Relaxed structures from a DFT study of S on C's site next to vanadium (V, which isn't a vacancy) on Si's site in SiC (P63mc); 4H polytype, on the quasi-cubic site of C and the quasi-cubic site of Si

They can include metastable forms, forms that only their symmetry keeps from distorting, and reference structures, such as a clean host or a free molecule. Many lattices were held, and may come from another functional. Learned potentials proposed many of the starting structures, and made any amorphous part.

A supercell with the defect (79 C, 1 S, 79 Si and 1 V atoms, net moment 3 μB), relaxed in HSE06:
160
Lattice="-6.1558 10.6622 0 7.6948 -2.6655 -10.0772 -12.3116 -5.3311 0" pbc="T T T"
S -3.076 5.332 -8.346
C -6.15 -5.31 -8.184
C -3.097 -5.327 -8.186
C -7.692 -2.669 -8.183
C -4.614 -2.659 -8.186
C -1.54 -2.667 -8.186
C 1.524 -2.638 -8.192
C 4.643 -2.631 -8.193
C -9.213 -0.001 -8.188
C -6.157 -0.019 -8.185
C -3.077 0.002 -8.185
C 0 0 -8.19
C 3.077 0.003 -8.191
C -4.635 2.631 -8.198
C -1.521 2.641 -8.191
C -10.773 2.667 -8.189
C -7.7 2.662 -8.193
C 1.544 2.666 -8.189
C -6.196 5.331 -8.198
C 0.044 5.337 -8.19
Si -4.625 -6.218 -7.556
Si -0.006 -3.553 -7.557
Si -3.085 -3.55 -7.551
Si -7.69 -0.897 -7.552
Si -1.539 -0.889 -7.561
Si 1.527 -0.865 -7.558
Si 4.63 -0.854 -7.56
Si -6.176 1.747 -7.563
Si -9.235 1.775 -7.559
Si -3.079 1.772 -7.556
Si 0.016 1.756 -7.557
Si 3.08 1.776 -7.561
Si -7.732 4.439 -7.563
Si 1.578 4.441 -7.557
Si 0.011 7.115 -7.55
Si -6.146 -3.541 -7.545
Si -4.613 -0.893 -7.549
Si -4.812 4.329 -7.508
Si -1.344 4.339 -7.499
Si -3.072 7.329 -7.502
C -7.699 -6.215 -5.668
C -9.238 -3.557 -5.669
C -10.766 -0.889 -5.66
C -7.695 -0.891 -5.661
C -1.538 -0.887 -5.667
C 1.535 -0.886 -5.661
C -12.311 1.779 -5.657
C -9.236 1.776 -5.662
C -6.16 1.776 -5.671
C -3.078 1.786 -5.668
C 0.001 1.775 -5.661
C -10.777 4.442 -5.664
C -7.699 4.44 -5.671
C -4.632 4.434 -5.658
C -1.522 4.438 -5.652
C -6.149 7.104 -5.668
C -3.076 7.125 -5.654
C -3.082 -3.55 -5.649
C -6.148 -3.546 -5.643
C -4.615 -0.892 -5.648
Si -3.078 5.332 -5.054
Si -9.236 -5.328 -5.036
Si -6.16 -5.329 -5.041
Si -10.77 -2.667 -5.035
Si -7.701 -2.668 -5.041
Si -4.61 -2.661 -4.983
Si -1.532 -2.666 -5.048
Si -12.292 0.009 -5.023
Si -9.227 0.001 -5.031
Si -6.157 0.002 -5.04
Si -3.075 0.009 -5.048
Si -0.002 0 -5.032
Si -13.836 2.678 -5.025
Si -10.768 2.671 -5.033
Si -7.697 2.665 -5.039
Si -4.621 2.651 -5.028
Si -1.536 2.653 -5.026
Si -9.233 5.329 -5.043
Si -6.172 5.336 -5.029
Si -4.627 8.007 -5.026
C -7.717 -2.675 -3.169
C -6.159 0.015 -3.168
C -3.07 0.031 -3.176
C -7.693 2.666 -3.154
C -12.331 5.316 -3.169
C -9.22 5.32 -3.17
C -3.078 5.329 -3.168
C -7.664 7.988 -3.177
C -9.237 -5.334 -3.149
C -10.78 -2.666 -3.15
C -4.603 -2.66 -3.054
C -12.307 0.004 -3.144
C -9.233 0 -3.144
C -0.001 0 -3.144
C -13.85 2.661 -3.148
C -10.771 2.667 -3.145
C -4.619 2.665 -3.149
C -1.537 2.673 -3.148
C -6.155 5.33 -3.148
C -4.609 7.995 -3.148
Si -10.773 -4.442 -2.516
Si -7.694 -4.442 -2.523
Si -12.311 -1.773 -2.515
Si -9.243 -1.779 -2.511
Si -6.222 -1.746 -2.515
Si -2.99 -1.725 -2.539
Si -13.851 0.885 -2.52
Si -10.767 0.893 -2.511
Si -7.693 0.894 -2.515
Si -4.616 0.883 -2.523
Si -1.534 0.901 -2.511
Si -12.313 3.548 -2.51
Si -15.383 3.554 -2.517
Si -9.226 3.553 -2.516
Si -6.158 3.553 -2.519
Si -3.08 3.553 -2.522
Si -10.779 6.144 -2.518
Si -7.697 6.222 -2.524
Si -4.615 6.219 -2.522
Si -6.143 8.884 -2.512
C -6.365 -1.67 -0.694
C -2.822 -1.63 -0.718
C -10.783 5.981 -0.697
C -10.773 -4.44 -0.621
C -12.32 -1.76 -0.623
C -9.286 -1.781 -0.619
C -13.86 0.871 -0.626
C -10.773 0.892 -0.618
C -7.709 0.916 -0.62
C -4.614 0.889 -0.628
C -1.514 0.942 -0.618
C -15.372 3.549 -0.623
C -12.336 3.51 -0.618
C -9.216 3.53 -0.621
C -6.155 3.556 -0.624
C -3.085 3.556 -0.626
C -13.856 6.215 -0.631
C -7.69 6.222 -0.627
C -4.61 6.217 -0.625
V -10.72 8.02 -0.567
C -6.099 8.882 -0.62
Si -10.798 -2.663 -0.003
Si -7.725 -2.658 -0.031
Si -13.847 -2.638 -0.002
Si -12.311 0.006 -0.003
Si -9.238 -0.003 -0.007
Si -6.178 0.01 -0.026
Si -3.046 0.025 -0.025
Si 0.001 0.002 -0.008
Si -13.854 2.641 -0.003
Si -16.901 2.662 -0.005
Si -10.773 2.666 -0.006
Si -7.695 2.665 -0.006
Si -4.621 2.662 -0.011
Si -15.39 5.329 -0.011
Si -12.317 5.301 -0.031
Si -9.232 5.305 -0.024
Si -6.157 5.331 -0.009
Si -3.081 5.322 -0.001
Si -7.651 8.012 -0.023

A supercell with the defect (79 C, 1 S, 79 Si and 1 V atoms, net moment 1 μB), relaxed in HSE06:
160
Lattice="-6.1558 10.6622 0 7.6948 -2.6655 -10.0772 -12.3116 -5.3311 0" pbc="T T T"
S -3.095 5.332 -8.349
C -6.151 -5.314 -8.186
C -3.095 -5.327 -8.187
C -7.693 -2.669 -8.186
C -4.613 -2.661 -8.188
C -1.538 -2.667 -8.186
C 1.527 -2.64 -8.185
C 4.641 -2.635 -8.19
C -9.217 0 -8.19
C -6.156 -0.016 -8.187
C -3.076 0.002 -8.187
C -0.001 0.001 -8.19
C 3.076 0.001 -8.192
C -4.633 2.634 -8.193
C -1.524 2.645 -8.19
C -10.774 2.665 -8.189
C -7.699 2.663 -8.193
C 1.542 2.666 -8.19
C -6.193 5.331 -8.191
C 0.038 5.337 -8.19
Si -4.624 -6.219 -7.558
Si -3.083 -3.551 -7.554
Si -0.005 -3.554 -7.551
Si -6.148 -3.543 -7.55
Si -7.692 -0.896 -7.556
Si -4.614 -0.893 -7.553
Si -1.539 -0.889 -7.561
Si 1.526 -0.865 -7.555
Si 4.629 -0.857 -7.561
Si -6.173 1.75 -7.565
Si -9.235 1.775 -7.56
Si -3.079 1.773 -7.553
Si 0.013 1.758 -7.557
Si 3.078 1.775 -7.562
Si -7.728 4.44 -7.563
Si 1.573 4.44 -7.558
Si -4.805 4.333 -7.491
Si -1.36 4.35 -7.498
Si 0.008 7.113 -7.549
Si -3.068 7.317 -7.492
C -7.702 -6.216 -5.668
C -9.242 -3.557 -5.671
C -3.085 -3.552 -5.653
C -6.153 -3.548 -5.65
C -10.771 -0.888 -5.661
C -7.699 -0.891 -5.665
C -4.619 -0.893 -5.652
C -1.54 -0.887 -5.667
C 1.532 -0.884 -5.659
C -12.314 1.778 -5.656
C -9.237 1.775 -5.663
C -6.163 1.776 -5.673
C -3.082 1.785 -5.664
C -0.003 1.777 -5.661
C -10.779 4.441 -5.666
C -7.701 4.438 -5.672
C -6.153 7.103 -5.663
C -4.643 4.43 -5.64
C -1.531 4.438 -5.649
C -3.083 7.126 -5.643
Si -6.162 -5.331 -5.044
Si -7.705 -2.668 -5.046
Si -4.617 -2.663 -4.996
Si -1.536 -2.667 -5.048
Si -12.298 0.008 -5.023
Si -9.23 0.001 -5.033
Si -6.16 0.004 -5.048
Si -3.078 0.006 -5.046
Si -0.006 0.001 -5.033
Si 3.073 0.004 -5.037
Si -13.84 2.678 -5.023
Si -10.77 2.669 -5.034
Si -7.698 2.665 -5.04
Si -4.627 2.65 -5.024
Si -1.541 2.654 -5.024
Si 1.538 2.665 -5.036
Si -9.234 5.327 -5.049
Si -6.176 5.333 -5.023
Si -3.086 5.332 -5.048
Si -4.632 8.008 -5.021
C -10.78 -2.666 -3.15
C -7.717 -2.673 -3.174
C -6.159 0.02 -3.178
C -3.073 0.023 -3.174
C -7.692 2.666 -3.155
C -12.327 5.319 -3.171
C -9.217 5.318 -3.178
C -3.079 5.33 -3.162
C -7.671 7.988 -3.176
C -9.238 -5.332 -3.15
C -4.613 -2.663 -3.066
C -12.309 0.003 -3.144
C -9.233 0 -3.145
C -0.003 0.001 -3.145
C -13.85 2.664 -3.145
C -10.771 2.667 -3.147
C -4.619 2.663 -3.145
C -1.539 2.671 -3.146
C -6.157 5.331 -3.144
C -4.613 7.998 -3.143
Si -10.775 -4.441 -2.517
Si -7.694 -4.441 -2.526
Si -12.312 -1.774 -2.515
Si -9.242 -1.779 -2.513
Si -6.219 -1.739 -2.535
Si -3.008 -1.739 -2.53
Si -13.851 0.887 -2.519
Si -10.768 0.892 -2.513
Si -7.692 0.894 -2.517
Si -4.616 0.883 -2.523
Si -1.537 0.897 -2.511
Si -15.385 3.556 -2.515
Si -12.312 3.552 -2.511
Si -9.226 3.553 -2.52
Si -6.157 3.553 -2.519
Si -3.08 3.554 -2.52
Si -10.768 6.149 -2.533
Si -7.697 6.222 -2.524
Si -4.616 6.221 -2.519
Si -6.149 8.885 -2.513
C -6.352 -1.663 -0.709
C -2.876 -1.667 -0.708
C -10.764 6.004 -0.709
C -10.773 -4.441 -0.622
C -12.318 -1.765 -0.623
C -9.272 -1.783 -0.619
C -13.856 0.877 -0.625
C -10.772 0.891 -0.62
C -7.704 0.913 -0.62
C -4.611 0.886 -0.627
C -1.521 0.928 -0.62
C -12.327 3.528 -0.618
C -9.215 3.534 -0.624
C -15.374 3.552 -0.622
C -6.152 3.555 -0.624
C -3.082 3.556 -0.625
C -13.851 6.217 -0.632
C -7.688 6.223 -0.627
C -4.61 6.218 -0.623
C -6.11 8.883 -0.622
V -10.794 7.995 -0.495
Si -10.792 -2.664 -0.004
Si -7.711 -2.662 -0.017
Si -13.848 -2.648 -0.003
Si -12.31 0.004 -0.003
Si -9.234 -0.004 -0.005
Si -6.17 0.012 -0.017
Si -3.051 0.006 -0.017
Si 0 0 -0.007
Si -13.85 2.65 -0.004
Si -16.907 2.665 -0.005
Si -10.771 2.667 -0.006
Si -7.693 2.666 -0.005
Si -4.618 2.66 -0.01
Si -15.387 5.331 -0.009
Si -12.309 5.321 -0.017
Si -9.227 5.309 -0.021
Si -6.155 5.332 -0.008
Si -3.079 5.325 -0.001
Si -7.665 8.014 -0.019
